{"compound": "Ir (fcc) sigma-9 (114)[1-10] symmetric tilt boundary containing Co", "system": "Ir substitutional site, 3.0 Å off the boundary plane, 1 solute/1.25 nm²", "method": "r²SCAN", "remark": "this method missed its lab check", "segregation energy from substitutional solution in bulk iridium (negative when the solute is bound) [eV]": -0.22}
{"compound": "fluorine at the coincidence-lattice interface of iridium (111) with the nitrogen-terminated (0001) face of WC-type TaN", "system": "on the most loosely packed Ir site, 1.02 nm²/solute, 16:13 matched surface cells, rotated 13.9°, TaN strained by 2.7%/2.7%", "method": "r²SCAN", "remark": "not checked against measurements; an idealized interface, with no sites tried inside the TaN; the solute relaxes over 1 Å off that site", "segregation energy from substitutional solution in bulk iridium (negative when the solute is bound) [eV]": -3.33}
{"compound": "Ti solute at the Ir(111)∥BLG coincidence-lattice interface", "system": "solute on the most open Ir site, 0.83 nm² per solute atom, 13:16 surface-cell match, 13.9° rotation, graphene strain -0.5% and -0.5%", "method": "r2SCAN+rVV10", "remark": "not checked against measurements; an idealized interface, with no sites tried inside the graphene", "segregation energy from substitutional solution in bulk iridium (negative when the solute is bound) [eV]": 0.25}
{"compound": "aluminum at the coherent Ir(111)//Ru(0001) interphase boundary", "system": "0.77 nm² of interface per solute atom, supercell with 1:1 surface cells, rotation angle 0°, in-plane strains in Ru of 0.5% and 0.5%", "method": "GGA-PBEsol", "remark": "not checked against measurements; an idealized interface, with no sites tried inside the Ru", "minimum segregation energy over all sites, relative to a substitutional site in bulk Ir (negative if bound) [eV]": 0.04}